Q: What does DFT-LDA give for gallium-III (#139)?
A: The average nearest-neighbor distance is 2.877 Å, the cell parameter a is 2.877 Å, the c-axis length is 4.111 Å and the mean Ga-site bond distance (CN = 12) is 2.887 Å.